First-principles data

an O vacancy near the interface of amorphous La2O3 on amorphous SiO2, 1.6 Å into the amorphous SiO2 from interface 1
functional: r²SCAN
remark: one site in one model; a metastable level in HSE06; the defect moves or rebonds away from this site; a nearby site is lower; a lower state of another sort isn't counted; the same calculation in HSE06 missed its lab check
thermodynamic transition level ε(+2/+1) relative to the valence band maximum of amorphous La2O3: 3.70 eV

surface reaction CH3CH2I_ads → CH2CH2I_ads + H_ads on Ru(0001) with 9.8 × 10¹⁴ cm⁻² of preadsorbed O, 1.02 nm² cell
functional: optB88-vdW//rev-vdW-DF2
remark: the same calculation in rev-vdW-DF2 missed its lab check on clean surfaces' barriers; the barrier may be too high, as the path starts above the reactants' lowest state; any barrier to entering the layer is left out
saddle-point energy with respect to the gaseous reactant: 0.07 eV

pristine ZrN(100), ordered monolayer of the phosphonic acid C18H39O3P (R-PO(OH)2 → RPO3H* + ½ H2, R = octadecyl), 3.18 molecules per nm², 1 per cell
functional: rev-vdW-DF2
remark: this kind of calculation missed its lab check; such tilts were far too large
tilt angle of the tails relative to the surface normal: 54 deg

clean GaAs(110) surface, Ga atom (in C4H10Ga; bonded to 2 C, and to 2 As of the surface) of reacted GaEt3 (split into C4H10Ga (on As) and C2H5 (on Ga)), coverage 0.74 per nm²
functional: r²SCAN on r²SCAN+rVV10 geometries
remark: other products may be lower
Ga Bader charge (ground state): 1.07 e
net Bader charge of the core-ionized gallium atom, core-hole charge included: 1.12 e
screening electrons gained by the adsorbate with the core hole (Bader count, which overstates charge transfer): 0.59

gas-phase dissociative ionization e⁻ + Y(NH2)(NMe2)2 → Y(NMe2)2 + NH2⁺ + 2 e⁻
functional: CCSD(T)//ωB97X-D3(BJ)
remark: not checked against measurements
thermodynamic energy threshold E_thr at 0 K: 15.27 eV

a-In-Ga-O (cation ratio In:Ga = 3:1), In atom (bonded to 5 O; 2.98 Å from the defect) at an O vacancy with one H 3.6 Å away (charge -1; as H on metal; the missing O was bonded to 3 In and 1 Ga; the metals nearest to the vacant site are Ga at 1.3 Å, In at 1.7 Å, In at 2.6 Å, In at 2.6 Å and In at 3.7 Å)
functional: r²SCAN
remark: not checked against measurements; a learned potential made the glass; metals trap two of the electrons, and in HSE06 such forms are almost never as stable as charge +1; without the cell's charged background, about 0.2 eV higher per unit of positive charge; with the core hole its sign may differ
In 1s binding energy shift in the initial-state approximation, relative to the In mean in the pristine film: -0.24 eV
initial-state indium 1s core-electron binding energy minus that of the same atom without the defect: -0.21 eV

MoTe2 (2H polytype, P63/mmc) containing 5.4×10²⁰ V atoms per cm³ on 4.17% of its Mo lattice sites, bulk layered crystal, periodic array of neutral dopants, at the undoped r2SCAN+rVV10 lattice, no spin-orbit coupling
functional: TASK on r²SCAN+rVV10 geometries
remark: not checked against measurements
depth of EF below the valence-band edge for rigid undoped-host bands with the same hole count: 0.131 eV
N(EF) of the undoped host with rigid bands at the same hole concentration: 7.9e+21 per eV per cm³

SiO2-covered Si(001) (model #3), Si atom (bonded to 1 H at 1.49 Å and 3 Si at 2.27 to 2.36 Å; bonded to the added H; 2.0 Å into the Si from the interface) at a Si vacancy with added H (charge +1; 3.1 Å into the Si from the interface) in a stack
functional: HSE06
remark: one small model of the interface; atoms move off their sites
q_IAO(Si) in the ground state: 0.01 e

a-SiOCN containing 11 at.% H (Si40O40N18C10H14 cell), reaction Si-O + HBr → Si-Br + H-O of one molecule with one Si-O bond, at one 1.67 Å bond picked for a low product, with the attacked Si bonded to 3 O and 1 C, and the leaving O to 2 Si at an angle of 153° to the bond
functional: r²SCAN on r²SCAN+rVV10 geometries
remark: not checked against measurements; the glass is a bond-switching model
ΔE(free molecule + empty glass → pre-reaction complex): -0.26 eV

clean TiN(100) surface, Ga atom (in C4H10Ga; bonded to 2 C, and to N and Ti of the surface) of the adsorbed product of the step GaEt3 → GaEt2* + Et*, coverage 0.86 per nm²
functional: r²SCAN+rVV10
remark: the product may have lower forms
minimum bond distance r_min(Ga–C): 2.02 Å
longest Ga–C bond: 2.03 Å
d(Ga–N_surf): 2.17 Å
d(Ga–Ti_surf): 2.59 Å
height along the surface normal, measured from the adsorbate-free slab's topmost heavy atom: 2.1 Å

amorphous In-Ga-Zn oxide (In:Ga:Zn = 1:4:1), In atom (bonded to 5 O; 3.21 Å from the defect) at an O vacancy holding two H (charge +2; as one H on metal and a hydroxyl; the missing O was bonded to 3 Ga; nearest metals Ga at 1.5 Å, Zn at 2.9 Å, Ga at 3.0 Å, Ga at 3.0 Å and Ga at 3.0 Å)
functional: r²SCAN
remark: not checked against measurements; a learned potential made the glass; includes a lasting rearrangement of the glass; without the cell's charged background, about 0.2 eV higher per unit of positive charge; with the core hole its sign may differ
In 1s binding energy shift in the initial-state approximation, relative to the In mean in the pristine film: 0.69 eV
initial-state indium 1s core-electron binding energy minus that of the same atom without the defect: 0.10 eV

Ge(100)-(2×1), with one SH and one H on each dimer, and every SH on the same side of the row, band of the S-H stretch of weakly hydrogen-bonded SH bonded to Ge (one mode per cell) at the reacting site before the step S-H* + HfCl4 → S-HfCl3* + HCl, 1.3 nm² cell
functional: r²SCAN+rVV10
harmonic vibrational frequency: 2572 cm⁻¹
ν̃_harm with H replaced by ²H: 1848 cm⁻¹

exchange reaction Al(CH3)2Cl(g) + SiCl(CH3)3(g) → Al(CH3)Cl2(g) + Si(CH3)4(g)
functional: PBE0-D3(BJ)//ωB97X-D3(BJ)
remark: not checked against measurements
Δ‡H at 298 K (singlet PES, referenced to separated reactants): 76.5 kJ mol⁻¹

bare Ir(111), ordered monolayer of C6H6O (R-OH → RO* + ½ H2, R = phenyl), 3.93 molecules per nm², 2 per cell
functional: rev-vdW-DF2
remark: not checked against measurements
work function Φ of the uncoated substrate: 5.80 eV

the reaction Ru(chd)(CO)3* → Ru(CO)3* + chd* on Al-terminated RuAl(100) precovered with 22.3 Ru per nm², 1.61 nm² cell, chd: 1,3-cyclohexadiene
functional: r²SCAN+rVV10//rev-vdW-DF2
remark: the same calculation in rev-vdW-DF2 missed its lab check on clean surfaces' barriers; the barrier may be too high, as the path starts above the reactants' lowest state; may include the slab's own magnetism; the program warned about an electronic state; the search may have missed a lower arrangement of the layer
saddle-point energy with respect to the gaseous reactant: -5.09 eV

monoclinic HfO2(-111) hydroxylated to 2.3 bridged and 2.3 terminal OH groups/nm², surface Hf atom (bonded to 6 O, and to N of the adsorbate; 1.8 Å below the adsorbate-free surface's top heavy atom) beside intact adsorbed HNEtMe, coverage 0.76 per nm²
functional: r²SCAN ΔSCF on r²SCAN+rVV10 geometries
remark: its lab check passed, but had no case like this; less sure for a transition metal in a compound
binding energy offset of the hafnium 4f7/2 photoemission peak from the substrate's own peak: 0.14 eV
Hf 4f7/2 initial-state shift vs. the substrate line: 0.11 eV
screening component of the substrate-referenced hafnium 4f7/2 binding-energy shift: 0.03 eV

amorphous oxide with a metal composition of In:Ga:Zn = 3:2:1, O atom (neighbours Ga at 1.80 Å (which has 4 O), In at 2.10 Å (5 O), In at 2.16 Å (6 O)), defect-free, quenched sample 6, 1 eV broadening, energy scale calibrated to ZnO's measured peak
functional: r²SCAN with a full core hole
remark: such values missed their lab check; a learned potential made the glass
O K-edge onset energy (σ = 0.25 Mb): 532.19 eV
O K-edge XAS centroid (528–548 eV): 538.35 eV
1st peak energy in O K-XANES (of 2 peaks): 534.0 eV
O K-edge photoabsorption peak location (no. 2 of 2): 536.1 eV

HfN [Fm-3m], random distribution of Cu on the Hf sublattice, 12.0 per 100 lattice sites, or 24% of the Hf sites
functional: PBEsol
remark: the lattice partly rebuilt itself on relaxing; not fully relaxed
density of states at the Fermi level: 0.15 states/(eV atom)

inward diffusion of F at the Al-terminated γ-TiAl(110) surface, indices of the four-atom cell, the most weakly bound atom of an adsorbed layer of 10.2 F atoms/nm² (7 per cell), with the others left on the surface, from its most stable site on the surface to that up to 2.15 Å deep
functional: rev-vdW-DF2
remark: not checked against measurements; a lower route may have been missed; rough, as the saddle is mainly a motion of other atoms
ZPE-corrected barrier minus uncorrected barrier: -0.01 eV
frequency prefactor evaluated at 300 °C: 3.2e+12 s⁻¹

the reaction SiH3CH3* → CH3* + SiH3* on Si-terminated tetragonal MoSi2(112) precovered with 5.6 I per nm², 1.24 nm² cell
functional: optB88-vdW//rev-vdW-DF2
remark: the same calculation in rev-vdW-DF2 missed its lab check on clean surfaces' barriers; the surface itself rearranges; the barrier may be far too high, as the path may not begin at the reactant's lowest pose; the layer rearranges into a higher form than its reference, and a lower one may exist; the search may have missed a lower arrangement of the layer
activation barrier relative to the adsorbed reactant: 2.38 eV
reverse reaction barrier with respect to separately adsorbed products: 1.89 eV

W(110), with half a layer of O in threefold hollows (2×1), after adsorbing 7.1 Cl per nm², reaction 1/2 Cl2(g) → Cl(surface), 1.13 nm² cell
functional: r²SCAN+rVV10
remark: this method missed its lab check; a rebuilt layer, which a real surface needn't reach
average reaction energy from zero to this coverage: -2.19 eV
mean ΔE_rxn from 3.5 nm⁻² up to this coverage: -1.72 eV

beta-Ga2O3 [C2/m], Ca on Ga's site, on the Ga site with 6 O neighbours at a mean 2.00 Å, net spin 1 μB at charge 0 and 0 μB at charge -1
functional: DD-r²SCAN
remark: such values missed their lab check
vertical photoluminescence energy for electron capture at charge 0: 2.53 eV
vertical optical ionization energy, electron to the conduction band, initial charge state -1: 5.19 eV

rearranged amorphous InGaZnO4 with OH, then modified by adding 6.9 HF per nm², recoil ejection of GaF2 from the surface, kick along the outward normal to the group GaF2 as a whole, which has 2 Ga-O bonds to the surface and whose Ga lies 1.08 Å below the highest atom, 1.16 nm² cell at 0 K, one trajectory after a recoil of 11.92 eV
functional: r²SCAN molecular dynamics
remark: a learned potential made the glass
increase in potential energy at t = 151.3 fs: 9.41 eV

low-cristobalite SiO2(101) (single-silanol coverage: 4.9 nm⁻²), band of the rock of CH3 bonded to N (mixed with the bend of OH bonded to Si; antisymmetric N-C stretch of CH3 bonded to N; the 3rd highest in wavenumber of 3 such; one mode per cell) at the reacting site after the step O-H* + Mo(NMe2)4 → O-Mo(NMe2)3* + HNMe2, 1.6 nm² cell
functional: r²SCAN+rVV10
remark: such values missed their lab check in r2SCAN+rVV10; the product may have lower forms
harmonic vibrational frequency: 1026 cm⁻¹

a-Ga-Zn-O (cation ratio Ga:Zn = 1:1), O atom (neighbours Ga at 1.86 Å (which has 4 O), Ga at 1.98 Å (5 O), Zn at 2.01 Å (4 O), Zn at 2.18 Å (5 O); 3.94 Å from the defect) at interstitial H (charge -1; as H on metal; nearest metals Zn at 1.6 Å, Zn at 1.7 Å, Ga at 3.2 Å, Ga at 3.2 Å and Ga at 3.5 Å)
functional: LAK on r²SCAN geometries
remark: such values missed their lab check; a learned potential made the glass; usually not the lowest form at this charge; includes a lasting rearrangement of the glass; the sign means little, as η is near 1
¹⁷O quadrupole coupling constant (C_Q): 2.85 MHz
EFG asymmetry parameter η: 0.93

amorphous In-Ga-Zn oxide (In:Ga:Zn = 2:1:1), O atom (neighbours In at 2.15 Å (which has 5 O), In at 2.23 Å (5 O), In at 2.27 Å (6 O), In at 2.27 Å (6 O)), defect-free, quenched sample 7, 1 eV broadening, energy scale calibrated to ZnO's measured peak
functional: LAK with a full core hole on r²SCAN geometries
remark: not checked against measurements; a learned potential made the glass
X-ray absorption cross-section σ at O K-edge peak 1 of 4: 1.06 Mb
O K-edge XANES peak height (absolute cross section, 2nd of 4 peaks): 0.75 Mb
oxygen K-edge X-ray absorption cross section at peak 3 of 4: 0.66 Mb
absolute height of the 4th of 4 oxygen K-edge XAS peaks: 0.40 Mb

argutite (GeO2), Cd_Ge, charge -1, spin 1/2, about D2h symmetry, nucleus: Ge with 6 O at 1.83 to 1.93 Å, 2.92 Å from the atom with the most spin, mean of 2 alike
functional: r²SCAN on HSE06 geometries
e²qQ/h of ⁷³Ge: -27.6 MHz
atomic spin population (Voronoi partitioning): -0.003 electrons

solid Mg(tmeda)(hfac)2, molecular crystal, space group C2/c, 2 formula units per primitive cell
functional: r²SCAN-D4//rev-vdW-DF2
remark: the same calculation in rev-vdW-DF2 missed its lab check on differences between like compounds; melting and decomposition are ignored; this method overstates metal-organics' vapor pressures, on average over tenfold
decimal logarithm of the saturated vapour pressure in Pa at 25 °C: -0.5
decimal logarithm of the saturated vapour pressure in Pa at 50 °C: 1.0
decimal logarithm of the saturated vapour pressure in Pa at 100 °C: 3.4
decimal logarithm of the saturated vapour pressure in Pa at 150 °C: 5.2
sublimation temperature at 1 Torr vapor pressure: 345 K

EtSH adsorbed on bare β-Si3N4(10-10), coverage 0.76 per nm², intact
functional: RPBE-D3//r²SCAN+rVV10
remark: not checked against measurements
adsorption energy E_ads (negative = exothermic): -1.71 eV

interstitial H near the HfO2/Si(001) interface, 7.9 Å into the Si from interface 2, the lower (001) face of Si against HfO2, bonded to 2 Si at charge +1, bonded to 1 Si at charge -1
functional: HSE06
remark: one site in one model; a metastable level; this method missed its lab check
(+1/0) charge transition level above the Si VBM: 0.86 eV
depth of the (+1/0) transition level below the Si conduction band edge: 0.27 eV
thermodynamic transition level ε(+1/0) relative to the valence band maximum of amorphous HfO2: 3.63 eV
energy from the +1/0 transition level up to the amorphous HfO2 CBM: 1.92 eV

Ga vacancy near the interface of a HfO2 layer on a GaN(0001) substrate, 6.1 Å into the GaN from interface 1, the Ga face, (0001), of GaN against HfO2, at a site bonded to 4 N
functional: HSE06
remark: one site in one model
net spin magnetic moment in charge state 0: 3 μB
shortest N–N internuclear distance across the vacancy with defect charge q = 0: 3.31 Å
maximum on-site spin moment from Hirshfeld partitioning, on N, charge state 0: 0.72 μB

CH4/H-diamond(111) adsorption system (one H per top C atom), coverage 1.14 per nm², intact
functional: r²SCAN+rVV10
shortest nonbonded distance from C of the adsorbed species to H of the substrate surface: 3.07 Å
largest-magnitude change in C-H bond length on adsorption (signed): 0.002 Å